DFT results

| Crystal | Case | Theory | Remark | Indium-115 quadrupolar coupling C_Q [MHz] | Quadrupole asymmetry parameter η |
|---|---|---|---|---|---|
| InGaZnO4 with an amorphous structure | In atom (bonded to 6 O at 2.09 to 2.25 Å), pristine structure from quench run 3 | r2SCAN | such values missed their lab check, which had only other elements; a learned potential made the glass | 220 | 0.45 |